compound, symmetry, method, softest optical mode frequency at q = 0 (negative if unstable) [cm-1]
LiBaP, P-62m, PBEsol, 74.18
CsHg4As3, P4/mmm, PBE, 16.49